FrAs4O6Cl (P6/mmm, #191) by r2SCAN+rVV10 -> energy above hull 0.0 meV/atom, density 4.70 g/cm³, formation energy with spin-orbit coupling -1.477 eV/atom
Fr3NbF8 (I-42m, #121) by r2SCAN meta-GGA -> mean electron mass 14.00 electron masses
C20H17O2P (Cc, #9) by r2SCAN+rVV10 -> energy above hull 180 meV/atom, cohesive energy 5.19 eV/atom, density 1.36 g/cm³
C14H12CuN4O4 (P2_1/c, #14) by r2SCAN+rVV10 -> energy of formation -0.22 eV per atom